1. NiAs-type CrSb in P63/mmc: r2SCAN meta-GGA single-axis rms displacement u_rms (Cr, 0 K) 0.043 Å, single-axis rms displacement u_rms (Sb, 0 K) 0.036 Å
2. Ta2FeS6 in Cm, no. 8, 300 K: r²SCAN+rVV10 median mean free path (MFP) of heat-conducting phonons 170 nm, median heat-carrier speed 2.9 km/s, median lifetime of heat-carrying phonons 47 ps